Calculations on the (110) face of Cd3ZnO4 [Pmn2_1] (Cd-terminated, with O and Cd beneath) with r²SCAN yield a Δz of surface Cd (positive away from the slab center) of -0.27 Å.